LaTeF (P-6m2) by PET-OMAD-S (machine-learned potential) → lowest optical phonon frequency at Γ (imaginary shown as negative) 98.58 cm-1